Calculated properties

When O interstitial defect in amorphous InGaZnO4, cooling rate = 3 K/ps (average over sites) is calculated with HSE06 (relaxed in HSE06) (remark: a learned potential made the glass; not checked against measurements, and a related check on crystals missed; the RPA puts such levels lower in energy), the (0/2-) level's depth below the conduction band minimum is 0.97 eV.
We ran PBE0-D3(BJ)//ωB97X-D3(BJ) on Ru(CO)(PF3) → Ru(PF3) + CO (gas phase) (remark: not checked against measurements; a ground state's spin is unsure) and found that its energy required to break the bond at T = 0 K is 1.92 eV.
When the gas-phase dissociation AlH2(NEtMe2)⁺ → AlH(NEtMe2) + H⁺ is calculated with ωB97M-V//ωB97X-D3(BJ) (remark: not checked against measurements), the D(0 K) is 10.91 eV.
We ran r²SCAN+rVV10 on one Sn atom on free-standing monolayer 1H-MoSe2 with one Se vacancy in the upper face (where it lands from above, in a periodic sheet of 80 atoms) and found that its absolute HOMO level on the vacuum scale, atom side is -5.34 eV and its LUMO energy referenced to vacuum at the atom-bearing face is -4.70 eV.
When the gas-phase reaction WF5(OiPr) → WF5 + OiPr is calculated with ωB97M(2)//PBE0-D3(BJ) (remark: not checked against measurements), the bond dissociation energy at 298 K (as an enthalpy) is 399.7 kJ mol⁻¹.
When an isolated pair of neutral Na and Lu atoms (lowest electronic state found, head-on collision, by centre-of-mass energy) is calculated with scalar-relativistic PBE0 (remark: not checked against measurements), the apsis of the collision at 1 eV is 2.376 Å, the apsis of the collision at 3 eV is 1.986 Å, the apsis of the collision at 10 eV is 1.596 Å, the apsis of the collision at 30 eV is 1.289 Å, the apsis of the collision at 100 eV is 0.976 Å and the apsis of the collision at 300 eV is 0.731 Å.
We ran PBEsol with spin-orbit coupling on the SnS monolayer (SnS structure type) (ε_armchair = -2%, zigzag axis fixed, relaxed from a polar configuration) (remark: not checked against measurements; it has no polar well) and found that its valence band edge vs. the vacuum level above the top surface (at 0.80 of the way along Γ→Y) is -4.390 eV and its conduction band minimum relative to the vacuum above (at 0.80 of the way from Γ to X) is -3.221 eV.
When cyclo[C(CH3)(SiI2)CHCHCHCH]* → MeCp* + SiI2* on Si-terminated PtSi(011) (b < a < c) is calculated with RPBE//rev-vdW-DF2 (remark: not checked against measurements), the ΔE_r (each adsorbed species calculated separately) is -0.08 eV.
When a cluster of 3 Pd atoms on the bare (0001) surface of α-Al2O3 (minimum-energy piled-up or vertical arrangement) is calculated with r²SCAN+rVV10 (remark: the heaped form may be barely stable, or a saddle), the min. d(Pd–Pd), intracluster is 2.47 Å, the distance to the nearest surface O atom is 2.10 Å, the total Bader charge of the cluster is -0.19 e, the cluster net spin magnetic moment from Hirshfeld analysis is 0.0 μ_B and the energy to detach the cluster from the support with its shape held frozen (positive if bound) is 2.80 eV.
When a Mn_Zr center in ferroelectric orthorhombic zirconium oxide is calculated with r²SCAN with HSE06 band edges (remark: a further charge may be stable; this method missed its lab check), the lowest thermodynamically stable charge state is -2 e.
We ran r²SCAN+rVV10 on rescaled rev-vdW-DF2 geometries on I in place of one Si atom 4.1 Å below the Si-terminated NbSi2(10-12) surface (remark: the same calculation in rev-vdW-DF2 missed its lab check on pure metals) and found that its I-for-Si substitutional energy with μ(I) = E(HI, gas) − ½E(H2, gas) and μ(Si) = E(solid Si) per atom is 3.28 eV.
We ran B2GP-PLYP-D3(BJ)//ωB97X-D3(BJ) on the gas-phase dissociative electron attachment e⁻ + IrCp(C2H4) → Ir(C2H4) + Cp⁻ (remark: not checked against measurements) and found that its E_th (thermochemical, 0 K) is 2.21 eV.